When the (001) facet of titanium niobium nitride Ti2NbN3 (I4/mmm, No. 139) (19.2 Å slab) is calculated with DFT-r2SCAN, the work function Φ is 3.09 eV.
We ran DFT-PBEsol on the (100) facet of cerium copper germanide CeCu2Ge2 (I4/mmm, No. 139) (4.1 Å slab) and found that its work function Φ is 4.04 eV.
When the (010) surface of PtPdSi2 (Pmc21) (12.1 Å film) is calculated with rev-vdW-DF2, the work function Φ is 5.05 eV.
When the (010) surface of PtNiSi2 (Pmc21) (11.7 Å film) is calculated with r²SCAN+SOC, the work function Φ is 4.74 eV.
We ran DFT (LDA) on the (10-10) surface of NiAgCu2 (P-3m1) (6.9 Å film) and found that its work function Φ is 5.08 eV.
When a (10-10)-cut slab of lanthanum metal (thickness ~10 Å, Y replacing the outermost La atoms) is calculated with DFT-PBE, the work function Φ is 3.27 eV.
We ran DFT-PBE on a (010)-cut slab of cobalt copper silicide CoCuSi2 (thickness ≈ 11 Å, indices referred to the ordered cell, Ag substituted for the outermost Cu) and found that its work function Φ is 3.66 eV.
Experimentally, NiSi2 (Fm-3m) has a work function of 5.03 eV. When a (110)-oriented fluorite-type nickel disilicide surface (9.6 Å slab) is calculated with DFT-PBE, the work function Φ is 4.76 eV.
We ran WC on a (0001)-cut slab of scandium sesquioxide (thickness ~7 Å, Se replacing the outermost O atoms) and found that its work function Φ is 4.87 eV.
We ran DFT-PBE on the (100) facet of Nb3V intermetallic (Pmma, No. 51) (6.4 Å slab) and found that its work function Φ is 3.88 eV.
We ran DFT-PBE on the (100) facet of palladium nickel germanide PdNiGe2 (Pmn2_1, No. 31) (3.6 Å slab) and found that its work function Φ is 4.80 eV.
We ran DFT-PBE on a (001) film of NiCu4 (about 11 Å thick ({311} on the underlying cubic axes), with Ag for the outermost Cu) and found that its work function Φ is 4.18 eV.
We ran vdW-DF-cx on a (001)-oriented marcasite iron ditelluride surface (Pnnm, No. 58) (7.8 Å slab) and found that its work function Φ is 4.69 eV.
When the (111) surface of L12 MgAg3 (Pm-3m) (7.1 Å film) is calculated with DFT-PBEsol, the work function Φ is 4.27 eV.
When VO2 (P21/c) is measured, the work function is 4.81 eV. When the (001) facet of vanadium(IV) oxide(R) (4.3 Å slab) is calculated with vdW-DF2, the work function Φ is 5.25 eV.
We ran HSEsol on calcium substituting for yttrium (CaY) in a sheet of YInSSe2 (25% Ca doping) (remark: doubtful) and found that its work function Φ is 7.92 eV.